| crystal | space group | case | method | result |
|---|---|---|---|---|
| Al5Sb3Te3 | Pmm2 | - | Slack's formula on r2SCAN+rVV10's elastic constants | lattice thermal conductivity at 300 K from the Slack model 3.1 W m-1 K-1 |
| aluminum vanadium oxide Al2VO5 | Cmcm | - | DFT-HSE06 | calculated E_g 2.24 eV |
| Sr2YSbO6 | P21/c | - | DFT-r2SCAN | bulk modulus B_0 145 GPa |
| stannite Cu2CdSiTe4 | - | - | strained cells' levels (r2SCAN, without spin-orbit coupling) | deformation potential constant for holes 2.2 eV |
| SrV2O5 | Pmmn | - | DFT-r2SCAN | V/N 13.3 Å³ per atom |
| ZnAl2 | P-3m1 | (01-11) surface | DFT-r2SCAN | surface energy σ 0.79 J/m² |
| ordered Mg0.8Hg0.2S | R3m | temperature: 300, grain: 20, mass of: S, mass: 79.0 | Boltzmann equation in the hybrid HSE06, with S's mass set to 79 | direction-averaged κ_L (20 nm grains, 300 K, HSE06 phonon BTE, one element's mass modified) 2.45 W m-1 K-1 |
| stannite-type Cu2MgSnSe4 | - | temperature: 300 | Boltzmann equation in r2SCAN+rVV10 | average κ_L at 300 K (BTE, r2SCAN) 4.67 W m-1 K-1; minimum principal component of κ_ph(300 K) from the BTE at the r²SCAN level 4.11 W m-1 K-1; ratio of maximum to minimum directional lattice thermal conductivity at 300 K from the Boltzmann transport equation with the r2SCAN functional 1.21; mode-averaged phonon linewidth normalized by frequency at 300 K in r2SCAN with van der Waals corrections 2.7 % |